{"compound": "tetragonal AgPdRb2F6", "space_group": "I4/mmm, tetragonal", "system": "neutral Rb vacancy defect (VRb), 30-atom simulation cell", "method": "r2SCAN meta-GGA", "electronic density of states near the Fermi level (within about 0.4 eV) [states/eV per atom]": 0.295}
{"compound": "hexagonal Cu2Nb", "space_group": "P6/mmm, hexagonal", "system": "Mo replacing Nb (MoNb), 1 of 12 replaced", "method": "HSE06 hybrid DFT", "electronic density of states near the Fermi level (within about 0.4 eV) [states/eV per atom]": 0.311}
{"compound": "rhombohedral Mn3Ge", "space_group": "R-3m, rhombohedral", "method": "PBEsol+SOC", "electronic density of states near the Fermi level (within about 0.4 eV) [states/eV per atom]": 1.174, "largest on-site spin moment [μ_B]": 2.352, "magnitude of the largest atomic orbital magnetic moment [μ_B]": 0.016, "experiment": "Mn3Ge (D0_19, P63/mmc): ordered moment 2.4 μB (for Mn, 77 K, composition Mn3.4Ge)"}
{"compound": "cubic InCoRhSc", "space_group": "F-43m, cubic", "system": "neutral Sc vacancy defect (VSc), 32-atom simulation cell", "method": "HSE06 hybrid DFT", "electronic density of states near the Fermi level (within about 0.4 eV) [states/eV per atom]": 0.251}
{"compound": "hexagonal Ti", "space_group": "P6/mmm, hexagonal", "system": "substitutional Sn impurity (SnTi) (14-fold site), 1 of 36 replaced", "method": "DFT-LDA", "remark": "doubtful: the average over energy may be far from the value at the Fermi level itself, and can even change the other way", "electronic density of states near the Fermi level (within about 0.4 eV) [states/eV per atom]": 1.200}
{"compound": "tetragonal W8Ge2GaSi13", "space_group": "I4mm, tetragonal", "system": "two solute atoms near each other", "method": "r2SCAN meta-GGA", "electronic density of states near the Fermi level (within about 0.4 eV) [states/eV per atom]": 0.191}
{"compound": "tetragonal Bi5GaBa2", "space_group": "I4mm, tetragonal", "system": "neutral Ga vacancy defect (VGa), 32-atom simulation cell", "method": "r2SCAN meta-GGA", "electronic density of states near the Fermi level (within about 0.4 eV) [states/eV per atom]": 0.503}
{"compound": "orthorhombic MoTiSiGe", "space_group": "Pmm2, orthorhombic", "method": "DFT (PBEsol)", "electronic density of states near the Fermi level (within about 0.4 eV) [states/eV per atom]": 0.599}
{"compound": "trigonal Mo3TaS7Se", "space_group": "P3m1, trigonal", "system": "Cl replacing Se (ClSe), 1 of 4 replaced", "method": "GFN1-xTB (tight binding)", "electronic density of states near the Fermi level (within about 0.4 eV) [states/eV per atom]": 0.357}
{"compound": "Y2Ga6As3N5", "space_group": "Amm2", "method": "r2SCAN meta-GGA", "electronic density of states near the Fermi level (within about 0.4 eV) [states/eV per atom]": 0.045}
{"compound": "monoclinic NbSi3C4", "space_group": "Pm, monoclinic", "system": "neutral Si vacancy defect (VSi) (site 4 of 6), 32-atom simulation cell", "method": "HISS", "remark": "doubtful: the average over energy may be far from the value at the Fermi level itself, and can even change the other way", "electronic density of states near the Fermi level (within about 0.4 eV) [states/eV per atom]": 0.078}
{"compound": "B2 RuV", "space_group": "Pm-3m, cubic", "system": "Hf replacing Ru (Hf_Ru), dopant: Hf, 6.25%", "method": "DFT (PBEsol)", "electronic density of states near the Fermi level (within about 0.4 eV) [states/eV per atom]": 1.431}
{"compound": "rhombohedral CrTi3ZrC5", "space_group": "R3m, rhombohedral", "system": "neutral Zr vacancy defect (VZr), 40-atom simulation cell", "method": "DFT (PBEsol)", "electronic density of states near the Fermi level (within about 0.4 eV) [states/eV per atom]": 0.386}
{"compound": "tetragonal RhTiBaP2", "space_group": "I-4m2, tetragonal", "system": "neutral Ti-on-Rh antisite (TiRh), 25-atom simulation cell", "method": "DFT (PBEsol)", "remark": "doubtful: the average over energy may be far from the value at the Fermi level itself, and can even change the other way", "electronic density of states near the Fermi level (within about 0.4 eV) [states/eV per atom]": 0.492}
{"compound": "cubic Ir3Ba2O9", "space_group": "I23, cubic", "system": "Co replacing Ir (CoIr), 1 of 6 replaced", "method": "DFT-LDA", "electronic density of states near the Fermi level (within about 0.4 eV) [states/eV per atom]": 0.666, "spin polarization around the Fermi energy [%]": -0.45, "net μ_spin per cell [μ_B]": 0.120, "largest on-site spin moment [μ_B]": 0.063}
{"compound": "orthorhombic Mo2W3Ta3", "space_group": "Amm2, orthorhombic", "system": "Bi replacing Ta (BiTa) (next to 2 Mo, 2 Ta and 4 W), 1 of 12 replaced", "method": "DFT (PBEsol)", "electronic density of states near the Fermi level (within about 0.4 eV) [states/eV per atom]": 0.579}